Relaxed structures from a DFT study of a W vacancy near the interface of amorphous HfO2 on monolayer WSe2

They can include metastable forms and reference structures, such as a clean host or a free molecule. Learned potentials proposed many of the starting structures, and made any amorphous part.

A periodic cell (H8Hf50O104Se32W15, charge +2), relaxed in r2SCAN+rVV10:
209
Lattice="13.1978 0 0 0 11.4296 0 0 0 20.1295" pbc="T T T"
Se 3.808 8.85 1.335
Se 2.094 6.056 1.427
Se 0.447 9.027 1.441
Se 11.946 0.493 1.512
Se 0.445 3.282 1.482
Se 10.373 3.319 1.521
Se 5.439 6.065 1.472
Se 8.725 6.233 1.521
Se 12.009 6.17 1.492
Se 10.363 9.066 1.53
Se 2.075 0.397 1.559
Se 8.721 0.471 1.568
Se 3.772 3.211 1.601
Se 7.091 3.286 1.557
Se 7.09 9.137 1.579
Se 5.315 0.434 1.835
W 2.084 7.952 3.04
W 0.455 5.216 3.145
W 5.451 7.97 3.092
W 0.423 10.97 3.118
W 2.023 2.366 3.241
W 8.758 2.372 3.225
W 12.013 2.379 3.196
W 3.74 5.202 3.158
W 7.095 5.227 3.175
W 10.379 5.237 3.169
W 8.734 8.124 3.211
W 12.026 8.089 3.156
W 10.378 10.945 3.229
W 5.489 2.417 3.313
W 7.135 11.037 3.328
Se 3.759 9.225 4.367
Se 2.148 0.503 4.783
Se 2.098 6.181 4.803
Se 5.394 6.156 4.8
Se 8.737 6.197 4.842
Se 12.029 6.197 4.836
Se 0.544 9.044 4.765
Se 12.059 0.478 4.876
Se 3.724 3.325 4.877
Se 0.417 3.379 4.874
Se 7.162 3.389 4.899
Se 10.394 3.363 4.871
Se 7.015 9.041 4.86
Se 10.408 9.03 4.884
Se 8.819 0.506 4.952
Se 5.586 0.603 5.137
H 5.691 6.761 7.082
O 5.425 3.491 7.217
H 2.693 5.635 7.342
H 8.457 7.008 7.332
H 0.38 0.377 7.472
O 0.129 10.881 7.638
O 0.927 2.146 7.732
O 3.475 6.11 7.659
O 10.97 2.497 7.814
O 6.057 6.359 7.88
Hf 5.954 1.735 7.985
O 8.359 7.728 7.971
O 2.812 9.425 8.145
O 3.998 1.022 8.241
O 7.958 1.372 8.414
O 13.067 5.092 8.418
O 1.02 7.713 8.511
Hf 12.665 3.219 8.599
Hf 4.96 4.722 8.71
O 11.904 8.677 8.873
O 5.999 11.177 8.893
Hf 2.374 1.952 9.048
O 10.644 6.427 9
O 3.119 3.865 9.123
Hf 2.978 7.57 9.081
Hf 0.619 9.688 9.07
Hf 4.047 10.534 9.242
Hf 9.884 2.038 9.334
Hf 9.972 8.294 9.279
O 4.977 8.565 9.313
Hf 12.711 6.731 9.518
Hf 6.791 7.506 9.465
O 5.783 2.92 9.645
O 8.731 3.765 9.577
O 9.832 11.224 9.708
O 2.075 0.03 9.766
O 8.066 9.22 9.824
Hf 7.768 11.254 9.845
O 0.791 2.948 10.217
O 6.457 5.486 10.178
O 4.044 6.083 10.205
O 11.671 1.363 10.326
O 11.272 3.681 10.291
Hf 9.878 5.209 10.552
O 1.585 6.27 10.578
O 2.212 9.084 10.578
O 8.752 7.055 10.704
O 13.029 10.623 10.888
Hf 7.225 3.381 10.983
Hf 2.314 4.396 11.017
O 8.315 1.479 11.068
O 3.153 2.216 11.112
O 13.084 8.072 11.154
O 10.452 8.989 11.192
O 4.237 10.818 11.322
Hf 11.124 11.102 11.342
O 11.534 6.094 11.363
O 6.348 7.875 11.553
O 7.009 10.521 11.661
Hf 12.581 2.655 11.792
Hf 1.673 11.042 11.78
Hf 5.172 6.123 11.893
Hf 8.384 8.759 12.043
O 8.779 4.393 12.079
Hf 1.691 7.763 12.087
O 6.243 1.961 12.288
Hf 4.342 1.347 12.404
O 0.796 4.254 12.371
O 3.785 7.89 12.406
O 6.232 4.472 12.549
O 3.608 4.863 12.481
O 0.734 1.285 12.632
Hf 11.66 7.673 12.594
Hf 5.228 9.403 12.573
O 11.245 1.189 12.814
O 9.312 10.697 12.841
Hf 7.577 0.562 13.073
O 1.308 9.541 13.126
O 2.909 0.219 13.332
O 11.676 3.71 13.315
O 0.407 7.031 13.503
O 9.707 8.112 13.492
O 11.858 9.588 13.599
O 5.547 11.329 13.597
O 7.08 8.946 13.687
O 8.519 2.277 13.796
Hf 7.834 4.269 13.903
O 3.662 2.566 13.962
O 5.208 6.428 14.04
Hf 13.099 5.057 14.086
O 11.373 6.232 14.112
O 7.983 6.274 14.077
Hf 10.485 2.369 14.257
Hf 1.863 1.61 14.419
Hf 4.303 4.462 14.469
O 4.741 9.044 14.665
Hf 10.175 10.035 14.691
O 0.644 3.176 14.807
Hf 0.291 9.543 14.949
O 2.801 5.694 14.97
O 6.265 4.061 15.14
Hf 6.634 7.527 15.104
O 7.638 11.375 15.077
O 9.581 4.288 15.152
Hf 9.726 6.534 15.162
O 10.055 0.646 15.417
Hf 3.561 7.44 15.428
O 1.199 11.299 15.431
Hf 5.628 10.764 15.523
O 1.852 8.527 15.702
O 10.067 8.416 15.919
O 11.817 10.376 15.997
O 11.486 2.579 16.082
O 13.056 5.21 16.134
O 2.226 2.119 16.472
O 4.23 3.883 16.513
O 7.955 6.8 16.456
O 5.268 6.893 16.471
O 6.698 9.332 16.529
O 6.04 1.207 16.59
O 12.733 8.091 16.797
O 4.01 11.091 16.822
Hf 8.276 0.852 16.87
O 8.101 2.921 16.886
Hf 0.233 3.229 16.86
Hf 6.193 3.532 17.122
O 10.222 5.878 17.127
Hf 11.377 0.609 17.17
Hf 10.076 3.729 17.238
Hf 1.96 0.222 17.395
O 9.333 10.528 17.394
O 3.248 7.498 17.475
O 0.053 1.218 17.602
Hf 1.389 8.187 17.749
Hf 10.854 8.9 17.761
Hf 12.339 6.053 17.929
O 9.935 1.714 17.987
Hf 3.203 3.178 18.084
O 11.88 4.062 18.182
O 6.445 5.21 18.221
O 1.406 3.851 18.312
Hf 8.232 6.415 18.336
Hf 5.131 0.601 18.353
Hf 7.452 9.544 18.354
O 1.333 10.053 18.375
O 7.245 0.169 18.52
Hf 4.888 6.707 18.466
O 9.028 8.281 18.632
O 5.243 2.621 18.679
O 0.856 6.603 18.749
O 11.697 10.576 18.698
O 3.13 1.181 18.764
O 9.04 4.546 18.935
O 6.643 7.668 18.898
H 12.639 10.497 18.943
O 3.636 5.104 18.976
H 2.724 5.467 19.024
O 11.414 7.471 18.965
O 5.444 10.091 19.082
H 4.773 9.398 19.238
H 8.512 3.942 19.474
O 3.903 7.964 19.919

A periodic cell (H8Hf50O104Se32W15, charge +3, net moment 1 μB), relaxed in r2SCAN+rVV10:
209
Lattice="13.1978 0 0 0 11.4296 0 0 0 20.1295" pbc="T T T"
Se 3.832 8.827 1.345
Se 12.041 0.495 1.546
Se 0.466 3.314 1.513
Se 10.435 3.325 1.547
Se 2.13 6.063 1.463
Se 5.481 6.063 1.484
Se 8.781 6.232 1.54
Se 12.072 6.181 1.539
Se 0.505 9.059 1.519
Se 8.808 0.475 1.558
Se 3.806 3.236 1.615
Se 7.151 3.303 1.552
Se 7.137 9.117 1.562
Se 10.426 9.066 1.558
Se 2.206 0.417 1.77
Se 5.428 0.461 1.76
W 2.128 7.934 3.088
W 5.502 7.961 3.099
W 8.801 2.374 3.228
W 12.069 2.377 3.241
W 0.506 5.223 3.204
W 3.788 5.219 3.192
W 7.14 5.234 3.192
W 10.43 5.243 3.2
W 8.777 8.129 3.221
W 12.071 8.089 3.208
W 2.038 2.427 3.253
W 5.556 2.427 3.304
W 0.418 10.973 3.253
W 7.186 11.033 3.277
W 10.437 10.953 3.253
Se 3.809 9.221 4.372
Se 5.452 6.165 4.838
Se 0.577 9.03 4.849
Se 7.053 9.061 4.849
Se 2.099 0.519 4.88
Se 3.782 3.323 4.888
Se 0.459 3.381 4.944
Se 7.212 3.392 4.906
Se 10.424 3.362 4.894
Se 2.158 6.186 4.862
Se 8.779 6.208 4.861
Se 12.066 6.196 4.888
Se 10.433 9.036 4.911
Se 8.828 0.504 4.951
Se 12.047 0.498 4.96
Se 5.57 0.601 5.042
H 5.456 7.1 7.149
O 5.497 3.594 7.256
H 8.43 6.814 7.45
H 0.365 0.247 7.56
H 2.384 5.322 7.617
O 3.213 5.823 7.65
O 0.14 10.737 7.665
O 0.913 2.094 7.762
O 10.983 2.494 7.833
O 3.545 9.21 7.865
O 8.28 7.577 8.024
Hf 5.96 1.802 8.053
O 5.454 6.827 8.076
O 4.017 1.065 8.223
O 13.126 5.064 8.338
O 7.967 1.4 8.426
O 1.081 7.746 8.454
Hf 12.674 3.204 8.622
Hf 4.858 4.768 8.721
O 11.867 8.609 8.836
Hf 3.072 7.577 8.855
O 6.011 11.241 8.922
O 10.642 6.354 8.963
Hf 2.372 1.878 9.067
Hf 0.474 9.629 9.237
Hf 4.106 10.507 9.246
O 3.17 3.755 9.285
Hf 9.948 8.214 9.292
Hf 9.887 2.046 9.354
Hf 12.739 6.683 9.454
O 8.745 3.79 9.59
Hf 6.77 7.568 9.582
O 2.075 11.332 9.627
O 5.757 2.935 9.694
O 9.852 11.263 9.731
O 8.103 9.213 9.818
O 5.159 8.806 9.948
Hf 7.801 11.259 9.852
O 6.362 5.538 10.088
O 0.791 2.957 10.248
O 3.888 6.122 10.217
O 11.323 3.727 10.306
O 2.345 8.974 10.3
O 11.651 1.404 10.374
Hf 9.91 5.205 10.576
O 1.365 6.183 10.633
O 8.812 7.045 10.741
O 13.08 10.751 10.928
Hf 7.244 3.379 10.993
Hf 2.229 4.444 11.037
O 13.126 8.21 11.02
O 8.319 1.49 11.075
O 2.98 1.851 11.155
O 10.475 9.01 11.171
O 11.596 6.171 11.301
O 4.133 10.861 11.37
Hf 11.133 11.131 11.398
O 7.037 10.516 11.642
O 6.502 7.74 11.705
Hf 1.784 11.31 11.734
Hf 12.569 2.704 11.849
Hf 5.117 6.119 11.876
Hf 1.74 7.823 11.935
O 8.821 4.371 12.095
Hf 8.43 8.759 12.096
O 6.268 1.993 12.32
O 3.789 7.873 12.372
Hf 5.249 9.39 12.388
Hf 4.373 1.353 12.478
O 0.806 4.221 12.463
O 6.287 4.525 12.488
O 3.615 4.801 12.458
Hf 11.717 7.717 12.549
O 0.727 1.348 12.717
O 11.25 1.235 12.848
O 9.332 10.718 12.859
O 1.442 9.653 12.952
Hf 7.589 0.567 13.091
O 2.933 0.297 13.436
O 11.686 3.762 13.374
O 0.449 7.096 13.371
O 9.784 8.148 13.506
O 11.905 9.69 13.46
O 5.555 11.315 13.531
O 7.11 9.007 13.716
O 8.513 2.293 13.827
Hf 7.827 4.297 13.901
O 3.689 2.632 13.986
O 5.178 6.417 14.004
O 8.011 6.304 14.069
O 11.419 6.303 14.114
Hf 13.137 5.132 14.155
Hf 10.479 2.407 14.289
Hf 1.891 1.727 14.469
Hf 4.258 4.535 14.507
O 4.701 9.051 14.596
Hf 0.411 9.756 14.711
Hf 10.26 10.033 14.69
O 0.642 3.256 14.894
O 2.714 5.767 14.919
O 6.231 4.086 15.118
Hf 6.598 7.551 15.05
O 7.577 11.419 15.087
O 9.577 4.319 15.165
Hf 9.745 6.556 15.177
O 10.044 0.623 15.419
Hf 3.478 7.52 15.384
O 1.256 11.402 15.423
Hf 5.574 10.764 15.472
O 1.663 8.536 15.658
O 10.079 8.44 15.948
O 11.931 10.398 15.893
O 11.458 2.577 16.108
O 13.002 5.246 16.218
O 5.18 6.926 16.406
O 7.913 6.857 16.431
O 2.222 2.157 16.528
O 4.179 3.952 16.533
O 6.621 9.349 16.508
O 5.981 1.24 16.577
O 3.972 11.097 16.814
Hf 8.258 0.845 16.87
O 8.073 2.917 16.882
Hf 0.174 3.265 16.925
O 12.544 7.95 17.047
Hf 6.15 3.508 17.084
Hf 11.354 0.566 17.162
O 10.149 5.89 17.163
Hf 10.039 3.728 17.262
Hf 1.929 0.243 17.422
O 3.157 7.557 17.43
O 9.329 10.519 17.412
O 0.022 1.208 17.608
Hf 1.266 8.191 17.731
Hf 10.765 8.819 17.865
O 9.917 1.695 17.981
Hf 3.168 3.2 18.115
Hf 12.275 6.069 18.088
O 11.816 4.044 18.234
O 6.382 5.218 18.162
Hf 5.094 0.61 18.331
Hf 8.162 6.401 18.299
Hf 7.371 9.537 18.33
O 1.359 3.836 18.398
Hf 4.817 6.72 18.391
O 1.278 10.05 18.369
O 7.198 0.163 18.499
O 5.2 2.633 18.673
O 8.921 8.274 18.675
O 11.695 10.512 18.672
O 3.095 1.18 18.801
O 8.96 4.534 18.945
O 0.825 6.643 18.851
O 6.552 7.665 18.864
H 12.653 10.428 18.858
O 3.577 5.142 18.987
H 2.664 5.501 19.049
O 11.216 7.367 19.148
O 5.394 10.1 19.092
H 4.719 9.409 19.229
H 8.402 3.925 19.445
O 3.88 7.945 19.937

A periodic cell (H8Hf50O104Se32W15, charge +3, net moment 1 μB), relaxed in r2SCAN+rVV10:
209
Lattice="13.1978 0 0 0 11.4296 0 0 0 20.1295" pbc="T T T"
Se 3.818 8.837 1.338
Se 2.106 6.071 1.43
Se 8.792 0.477 1.531
Se 12.023 0.496 1.522
Se 0.443 3.314 1.48
Se 7.131 3.3 1.518
Se 10.416 3.325 1.522
Se 5.46 6.067 1.456
Se 8.764 6.234 1.513
Se 12.045 6.187 1.504
Se 0.489 9.06 1.499
Se 7.125 9.119 1.537
Se 10.41 9.066 1.53
Se 3.785 3.231 1.581
Se 2.188 0.414 1.748
Se 5.413 0.461 1.726
W 2.109 7.933 3.072
W 5.487 7.966 3.076
W 2.015 2.429 3.221
W 8.779 2.376 3.201
W 12.049 2.378 3.213
W 0.482 5.224 3.168
W 3.761 5.214 3.153
W 7.12 5.229 3.157
W 10.411 5.244 3.172
W 8.76 8.132 3.195
W 12.05 8.089 3.183
W 0.397 10.975 3.23
W 7.17 11.034 3.246
W 10.418 10.952 3.226
W 5.536 2.429 3.272
Se 3.791 9.206 4.37
Se 2.134 6.173 4.833
Se 5.426 6.158 4.79
Se 8.755 6.206 4.831
Se 0.555 9.03 4.826
Se 7.037 9.062 4.824
Se 2.075 0.524 4.856
Se 8.807 0.505 4.924
Se 12.024 0.5 4.935
Se 3.761 3.322 4.854
Se 0.438 3.384 4.913
Se 7.186 3.395 4.879
Se 10.403 3.363 4.868
Se 12.046 6.195 4.859
Se 10.415 9.037 4.887
Se 5.548 0.599 5.005
H 5.631 6.814 7.105
O 5.439 3.492 7.21
H 8.457 6.989 7.348
H 2.662 5.596 7.417
H 0.369 0.386 7.509
O 0.137 10.875 7.612
O 0.917 2.139 7.726
O 3.457 6.097 7.653
O 10.967 2.492 7.809
O 6.031 6.38 7.868
Hf 5.941 1.75 8.026
O 8.355 7.723 7.968
O 2.817 9.421 8.126
O 3.987 1.022 8.224
O 7.947 1.373 8.41
O 13.064 5.091 8.402
O 1.014 7.715 8.504
Hf 12.656 3.222 8.604
Hf 4.953 4.734 8.704
O 11.898 8.68 8.865
O 5.989 11.182 8.899
Hf 2.369 1.951 9.048
O 10.641 6.427 8.995
O 3.117 3.863 9.116
Hf 2.973 7.575 9.08
Hf 0.609 9.686 9.068
Hf 4.038 10.531 9.239
Hf 9.881 2.037 9.335
Hf 9.967 8.294 9.281
O 4.97 8.567 9.313
Hf 12.706 6.729 9.512
Hf 6.786 7.508 9.466
O 8.728 3.766 9.574
O 5.766 2.924 9.655
O 9.829 11.226 9.707
O 2.067 0.026 9.752
O 8.062 9.219 9.821
Hf 7.765 11.252 9.847
O 0.788 2.949 10.213
O 6.453 5.488 10.161
O 4.038 6.08 10.199
O 11.666 1.365 10.328
O 11.27 3.683 10.284
Hf 9.875 5.211 10.55
O 1.579 6.268 10.571
O 2.212 9.079 10.561
O 8.75 7.054 10.704
O 13.03 10.626 10.881
Hf 7.23 3.382 10.987
Hf 2.309 4.396 11.017
O 8.312 1.481 11.064
O 3.145 2.203 11.105
O 13.081 8.075 11.144
O 10.448 8.989 11.191
O 4.22 10.818 11.321
Hf 11.124 11.1 11.343
O 11.534 6.094 11.357
O 6.343 7.874 11.549
O 7.003 10.521 11.659
Hf 12.579 2.655 11.796
Hf 1.679 11.053 11.774
Hf 5.167 6.122 11.889
Hf 8.38 8.759 12.044
O 8.78 4.387 12.078
Hf 1.686 7.763 12.079
O 6.242 1.963 12.288
Hf 4.34 1.352 12.407
O 0.794 4.253 12.373
O 3.779 7.889 12.397
O 6.238 4.478 12.54
O 3.607 4.859 12.477
O 0.733 1.287 12.632
Hf 11.657 7.67 12.59
Hf 5.219 9.403 12.568
O 11.245 1.186 12.816
O 9.305 10.695 12.844
Hf 7.572 0.56 13.076
O 1.312 9.548 13.116
O 2.906 0.223 13.335
O 11.675 3.707 13.32
O 0.404 7.035 13.496
O 9.706 8.113 13.494
O 11.858 9.592 13.588
O 5.54 11.328 13.594
O 7.072 8.946 13.684
O 8.518 2.275 13.796
Hf 7.831 4.266 13.903
O 3.656 2.571 13.962
O 5.2 6.427 14.032
Hf 13.099 5.059 14.091
O 11.371 6.232 14.111
O 7.981 6.272 14.073
Hf 10.483 2.364 14.259
Hf 1.86 1.615 14.421
Hf 4.292 4.468 14.471
O 4.727 9.046 14.661
Hf 10.18 10.026 14.688
O 0.642 3.178 14.815
Hf 0.296 9.556 14.93
O 2.788 5.701 14.966
O 6.256 4.057 15.134
Hf 6.626 7.524 15.092
O 7.621 11.38 15.082
O 9.577 4.287 15.156
Hf 9.723 6.533 15.16
O 10.048 0.636 15.421
Hf 3.547 7.447 15.425
O 1.199 11.302 15.431
Hf 5.615 10.766 15.52
O 1.827 8.521 15.708
O 10.062 8.414 15.924
O 11.822 10.366 15.995
O 11.481 2.572 16.087
O 13.049 5.207 16.143
O 7.945 6.803 16.45
O 2.223 2.114 16.482
O 4.217 3.886 16.515
O 5.255 6.881 16.459
O 6.679 9.327 16.523
O 6.028 1.213 16.597
O 12.708 8.062 16.833
O 4.001 11.093 16.83
Hf 8.272 0.846 16.874
O 8.096 2.916 16.89
Hf 0.223 3.229 16.867
Hf 6.181 3.514 17.111
O 10.207 5.877 17.135
Hf 11.373 0.599 17.17
Hf 10.071 3.724 17.238
Hf 1.95 0.219 17.401
O 9.321 10.517 17.405
O 3.243 7.508 17.479
O 0.046 1.211 17.608
Hf 1.374 8.183 17.754
Hf 10.841 8.885 17.773
Hf 12.329 6.057 17.939
O 9.931 1.705 17.99
Hf 3.193 3.172 18.085
O 11.87 4.061 18.188
O 6.437 5.198 18.212
O 1.395 3.837 18.331
Hf 8.226 6.404 18.322
Hf 7.441 9.535 18.341
Hf 5.122 0.597 18.358
Hf 4.886 6.693 18.444
O 1.318 10.048 18.387
O 7.232 0.159 18.522
O 9.012 8.271 18.642
O 5.227 2.619 18.683
O 11.694 10.564 18.703
O 3.112 1.173 18.787
O 0.85 6.603 18.769
O 9.03 4.536 18.94
O 6.628 7.657 18.895
H 12.645 10.477 18.914
O 3.621 5.105 18.979
H 2.708 5.469 19.007
O 11.39 7.455 18.995
O 5.433 10.081 19.086
H 4.755 9.392 19.217
H 8.473 3.925 19.439
O 3.883 7.952 19.936

A periodic cell (H8Hf50O104Se32W15, charge +3, net moment 1 μB), relaxed in r2SCAN+rVV10:
209
Lattice="13.1978 0 0 0 11.4296 0 0 0 20.1295" pbc="T T T"
Se 3.801 8.844 1.337
Se 0.438 3.323 1.447
Se 2.095 6.083 1.442
Se 8.788 0.498 1.522
Se 12.016 0.5 1.496
Se 7.145 3.329 1.51
Se 10.424 3.327 1.534
Se 5.451 6.078 1.454
Se 8.76 6.245 1.505
Se 12.044 6.181 1.517
Se 0.445 9.041 1.453
Se 7.111 9.142 1.536
Se 10.387 9.082 1.531
Se 3.797 3.253 1.57
Se 5.457 0.515 1.712
Se 2.344 0.339 2.106
W 2.062 7.968 3.059
W 5.475 7.971 3.072
W 8.774 2.386 3.202
W 12.083 2.367 3.212
W 1.994 2.579 3.219
W 0.485 5.208 3.177
W 3.756 5.222 3.157
W 7.124 5.245 3.156
W 10.402 5.253 3.172
W 8.744 8.138 3.188
W 12.039 8.099 3.173
W 0.286 10.889 3.216
W 10.405 10.982 3.221
W 7.184 11.053 3.246
W 5.56 2.47 3.268
Se 3.803 9.175 4.379
Se 2.221 0.448 4.545
Se 2.123 6.202 4.826
Se 5.427 6.169 4.789
Se 8.751 6.222 4.833
Se 0.517 9.007 4.85
Se 7.028 9.078 4.818
Se 8.806 0.521 4.928
Se 12.025 0.493 4.946
Se 3.775 3.341 4.868
Se 7.198 3.421 4.888
Se 10.414 3.364 4.856
Se 12.037 6.202 4.853
Se 10.394 9.051 4.873
Se 5.567 0.627 5
Se 0.434 3.389 4.952
H 5.707 6.767 7.057
O 5.452 3.489 7.24
H 2.613 5.408 7.442
H 8.46 6.977 7.351
H 0.354 0.267 7.544
O 3.421 5.918 7.6
O 0.124 10.757 7.639
O 0.91 2.086 7.738
O 10.967 2.483 7.833
O 3.235 9.311 7.836
O 5.97 6.396 7.908
Hf 5.958 1.739 8.038
O 8.35 7.707 7.974
O 4.004 1.01 8.202
O 7.967 1.361 8.425
O 13.089 5.048 8.359
O 1.052 7.722 8.457
Hf 12.662 3.182 8.621
Hf 4.934 4.71 8.73
Hf 3.056 7.607 8.847
O 11.871 8.63 8.835
O 6.001 11.194 8.938
Hf 2.375 1.877 9.043
O 10.635 6.375 8.973
O 3.159 3.762 9.244
Hf 0.502 9.631 9.186
Hf 4.077 10.477 9.199
Hf 9.958 8.245 9.292
Hf 9.87 2.028 9.355
O 5.084 8.582 9.427
Hf 12.726 6.683 9.459
Hf 6.798 7.507 9.49
O 8.734 3.772 9.595
O 2.064 11.33 9.624
O 5.773 2.892 9.686
O 9.842 11.239 9.741
O 8.084 9.207 9.845
Hf 7.784 11.243 9.873
O 0.797 2.931 10.236
O 6.395 5.478 10.174
O 3.944 6.124 10.171
O 11.309 3.711 10.312
O 2.342 8.975 10.325
O 11.654 1.388 10.358
Hf 9.898 5.201 10.563
O 1.4 6.188 10.613
O 8.782 7.037 10.728
O 13.078 10.723 10.905
Hf 7.229 3.387 11.011
Hf 2.233 4.441 11.009
O 13.12 8.185 11.027
O 8.32 1.487 11.08
O 3.009 1.815 11.119
O 10.467 9 11.181
O 11.582 6.149 11.309
O 4.199 10.768 11.341
Hf 11.139 11.114 11.385
O 6.391 7.837 11.602
O 7.023 10.517 11.678
Hf 1.769 11.279 11.713
Hf 12.569 2.689 11.834
Hf 5.125 6.13 11.86
Hf 1.732 7.81 11.942
O 8.794 4.389 12.092
Hf 8.399 8.753 12.072
O 6.269 1.979 12.323
Hf 4.384 1.315 12.447
O 0.8 4.214 12.432
O 3.603 4.824 12.435
O 3.783 7.885 12.386
Hf 11.707 7.703 12.547
O 6.241 4.503 12.552
Hf 5.231 9.391 12.552
O 0.737 1.33 12.698
O 11.257 1.216 12.841
O 9.326 10.708 12.861
O 1.428 9.639 12.955
Hf 7.597 0.566 13.103
O 2.941 0.265 13.399
O 11.685 3.744 13.364
O 0.45 7.071 13.375
O 9.773 8.141 13.498
O 11.91 9.671 13.462
O 5.555 11.324 13.586
O 7.093 8.96 13.714
O 8.524 2.292 13.823
O 3.702 2.612 13.947
Hf 7.839 4.294 13.912
O 5.188 6.441 14.009
Hf 13.134 5.11 14.134
O 8.014 6.302 14.075
O 11.418 6.289 14.112
Hf 10.489 2.386 14.286
Hf 1.907 1.703 14.448
Hf 4.304 4.508 14.469
O 4.698 9.068 14.643
Hf 0.415 9.732 14.72
Hf 10.266 10.02 14.674
O 0.654 3.229 14.869
O 2.758 5.724 14.92
O 6.262 4.101 15.149
Hf 6.615 7.529 15.089
O 7.589 11.415 15.107
O 9.587 4.309 15.167
Hf 9.754 6.552 15.177
O 10.05 0.609 15.422
Hf 3.491 7.482 15.387
O 1.277 11.38 15.416
Hf 5.596 10.782 15.529
O 1.681 8.509 15.648
O 10.071 8.439 15.945
O 11.936 10.388 15.89
O 11.47 2.563 16.1
O 13.017 5.228 16.197
O 7.929 6.819 16.45
O 5.195 6.911 16.427
O 2.238 2.139 16.513
O 4.202 3.917 16.512
O 6.644 9.339 16.528
O 5.994 1.231 16.614
Hf 8.275 0.835 16.895
O 8.085 2.906 16.895
Hf 0.188 3.251 16.904
O 3.985 11.101 16.851
O 12.557 7.946 17.023
Hf 6.162 3.508 17.105
Hf 11.368 0.553 17.159
O 10.175 5.882 17.157
Hf 10.053 3.722 17.254
Hf 1.942 0.236 17.421
O 3.164 7.533 17.427
O 9.341 10.516 17.444
O 0.036 1.198 17.6
Hf 1.278 8.178 17.721
Hf 10.777 8.814 17.858
O 9.937 1.689 17.983
Hf 3.178 3.192 18.098
Hf 12.284 6.058 18.064
O 11.834 4.033 18.22
O 6.388 5.21 18.191
Hf 8.171 6.39 18.323
Hf 5.102 0.61 18.378
O 1.368 3.822 18.379
Hf 4.819 6.717 18.412
Hf 7.385 9.53 18.358
O 1.288 10.04 18.362
O 7.208 0.157 18.525
O 5.195 2.636 18.691
O 8.935 8.262 18.675
O 11.72 10.499 18.665
O 3.084 1.176 18.828
O 0.835 6.626 18.829
H 12.681 10.409 18.837
O 8.982 4.525 18.942
O 6.564 7.657 18.878
O 3.572 5.135 18.968
H 2.657 5.493 19.022
O 11.24 7.364 19.133
O 5.398 10.088 19.1
H 4.72 9.398 19.233
H 8.434 3.91 19.448
O 3.858 7.961 19.922
